DFT results

Within vdW-DF3-opt1, ZrHf3O [Pm-3m] is found to have a density of states within about 0.2 eV of the Fermi level of 0.683 states/eV per atom, a shear modulus (Hill average) of 78.06 GPa, a Young's modulus (Hill average) of 199.2 GPa, an elastic constant C11 of 228.0 GPa, an elastic constant C12 of 108.0 GPa and an elastic constant C44 of 93.11 GPa.
Within r2SCAN, WAs2 [C2/m] (under uniaxial strain of +3% in the [010] direction) is found to have a density of states within about 0.2 eV of the Fermi level of 0.413 states/eV per atom, an energy relative to the unstrained cell of 8.531 meV/atom and a uniaxial stress, positive in tension of 4.901 GPa.
SnNi4Zr [F-43m] (at the lattice parameters of ZrNi4Zn) was studied in HSE12+SOC, where its density of states within about 0.2 eV of the Fermi level equals 0.545 states/eV per atom.
AuMoZrHf [F-43m] was studied in LDA, where its density of states within about 0.2 eV of the Fermi level equals 0.750 states/eV per atom and its mean Fermi velocity equals 4.386 10⁵ m/s.
Within PBEsol, ordered VW0.5Mo0.5 [Fm-3m] is found to have a density of states within about 0.2 eV of the Fermi level of 0.733 states/eV per atom and a mean Fermi velocity of 6.179 10⁵ m/s.
Within r²SCAN-L, RuNbZrC [P63mc] is found to have a density of states within about 0.2 eV of the Fermi level of 0.569 states/eV per atom.
PbSn3Si [R3m] (at the lattice parameters of Sn3GeSi) was studied in PBEsol, where its density of states within about 0.2 eV of the Fermi level equals 0.125 states/eV per atom.
Within optB88-vdW, AgGeSeS2 [C2/m] is found to have a density of states within about 0.2 eV of the Fermi level of 0.593 states/eV per atom.
TlAgSe2 [R-3m] (biaxially strained by +2.4% in the (11-20) plane) was studied in PBEsol, where its density of states within about 0.2 eV of the Fermi level equals 0.648 states/eV per atom, its mean Fermi velocity equals 5.332 10⁵ m/s and its mean in-plane stress, positive in tension equals 1.761 GPa.
Within rev-vdW-DF2, InAuCa2 [P4/mmm] is found to have a density of states within about 0.2 eV of the Fermi level of 0.590 states/eV per atom.
MnNaSe2 [I-4m2] was studied in HSE06 (remark: doubtful: it relaxed to a cell whose proportions differ from the given one's by over 8%), where its density of states within about 0.2 eV of the Fermi level equals 0.265 states/eV per atom, its spin polarisation near the Fermi level equals 99.88 % and its largest spin moment on one atom equals 4.364 μB.
Within HISS, Pd5YSi [P4/mmm] is found to have a density of states within about 0.2 eV of the Fermi level of 0.114 states/eV per atom.